Computed values

cubic ScSe (100)/cubic Rb2O (100) stack / r2SCAN+rVV10 (remark: this method failed a lab check: work of separation) / work of separation 0.319 J/m²
hexagonal Al3Ni2CoY3(11-21) surface (P-62m, #189), spin-restricted / PBEsol / surface energy 1.47 J/m2
TaN (11-20) [P-62m] contact on zinc-blende AlSb (110), lattice match 2 / r2SCAN+rVV10 with HSE06 band edges (remark: this method failed a lab check: a barrier's change between two metals on one substrate) / electron barrier 1.02 eV / hole barrier 0.530 eV
cubic NaF (100)/cubic CaTe (100) heterointerface / r2SCAN+rVV10 with HSE06 band edges / valence offset (film less substrate) -5.63 eV / conduction offset (film less substrate) 1.18 eV
Fm-3m KBr(100) on R-3m AgInO2(01-12) / r2SCAN+rVV10 with HSE06 band edges / valence offset (film less substrate) -1.21 eV / conduction offset (film less substrate) 2.68 eV
cubic SrO (100)/rhombohedral B (10-11) stack / r2SCAN+rVV10 / shortest distance across 1.46 Å / interface dipole -4.70 eV
Ia-3 La2O3(110) on Amm2 BaTiO3(010) / r2SCAN+rVV10 with HSE06 band edges / valence offset (film less substrate) 0.304 eV / conduction offset (film less substrate) 1.70 eV
trigonal SrMg2Bi2 (10-11)/trigonal BaMg2Bi2 (10-11) heterointerface / r2SCAN+rVV10 with HSE06 band edges / valence offset (film less substrate) 0.0107 eV / conduction offset (film less substrate) 0.00501 eV
tetragonal NbP (101)/rhombohedral InF3 (01-12) stack / r2SCAN+rVV10 / shortest distance across 2.04 Å / interface dipole -1.46 eV
In0.5Al0.1875Ga0.3125As/InxAl1−xP (x = 0.75) heterostructure grown on InP(001) / HSE06 + spin-orbit coupling / electron barrier from the first layer into the second 0.440 eV / hole barrier from the first layer into the second 0.388 eV / calculated first layer's gap 0.931 eV / calculated second layer's gap 1.76 eV
Fm-3m Pt(100) on Pnma HfSi(001) / r2SCAN+rVV10 / work of separation 5.29 J/m² / shortest distance across 2.28 Å / contact potential 1.98 eV
tetragonal Ti5Si4 (001) contact on cubic BaZrO3 (100) / r2SCAN+rVV10 with HSE06 band edges (remark: this method failed a lab check: a barrier's change between two metals on one substrate) / electron barrier 0.954 eV / hole barrier 3.73 eV
a-Al0.9Zr0.1O0.94N0.4 gate dielectric on 4H-SiC / r²SCAN (remark: a learned potential made the glass) / insulator density 3.29 g/cm³ / insulator's optical permittivity 3.46
orthorhombic Al2ZnNi (Pnma, #62) / r²SCAN (remark: the crystal is unstable) / energy given off on taking up solid Al 0.35 eV per Al atom
cubic InAs (111)A/rhombohedral ZnGeO3 (0001) heterointerface / r2SCAN+rVV10 with HSE06 band edges / valence offset (film less substrate) 3.34 eV / conduction offset (film less substrate) -0.832 eV
amorphous Y0.7Al0.3O0.91N0.39 on 4H-SiC / r2SCAN with hybrid band edges (remark: a learned potential made the glass; this method failed a lab check: barrier for electrons) / electron barrier 0.180 eV